Simulation summary

trigonal AlGaIn2As4 (P3m1), substitutional Ge impurity at the In site (site 1 of 2), 1 in every 8 substituted; PBEsol; calculated HOMO-LUMO gap: 0.000 eV
triclinic GaIn6Sb7 (P1), neutral Sb vacancy defect (site 1 of 7), periodic cell with 28 atoms; HSE06; calculated HOMO-LUMO gap: 0.000 eV